DFT results

crystal; symmetry; system; theory; remark; result
ScZr5N6; C2/m; (131) surface, ending in ScZr5N6 over ScZr5N6; r²SCAN; -; scalar surface stress ½ Tr f (positive if tensile) 3.7 N/m
zinc-blende AlAs; F-43m; Be on Al's site next to C on As's site; HSE; Be_Al–C_As(0) may not be converged; "acceptor level (0/1-) above Ev 0.11 eV; acceptor level (0/1-) below Ec 1.98 eV"
layered perovskite Nb2Ca2O7; P2_1; (001)-oriented surface, top layer CaO, then O; r²SCAN; -; scalar surface stress ½ Tr f (positive if tensile) -0.1 N/m
CuBaSF; P4/nmm; (100)-oriented surface, top layer CuBaSF, then CuBaSF; r²SCAN; -; "surface LUMO depth below the bulk conduction band minimum 0.22 eV; scalar surface stress ½ Tr f (positive if tensile) -0.4 N/m"
Mg2Sr11Si10; C2/m; (001)-oriented surface, top layer Mg, then Si and, on the other side, top layer Sr, then Sr and Si; r²SCAN; -; "mean E_surf 0.88 J m-2; isotropic part of the mean tensile surface stress 0.5 N/m"
FeBaF4; Cmc2_1; (010)-oriented surface, top layer F, then F and Ba; r2SCAN+U; -; "offset of occupied surface levels above the VB edge 0.18 eV; scalar surface stress ½ Tr f (positive if tensile) 0.0 N/m"
beta-TeO2; Pbca; Sn on Te's site, in the growth that favours it most; r2SCAN+rVV10 with HSE06 band edges; further charges may be stable; E_form (EF at midgap) 2.01 eV
orthorhombic LuLaO3; -; substitutional vanadium on the Lu site, in the growth that favours it most; r2SCAN with HSE06 band edges; -; E_form (EF at midgap) 0.62 eV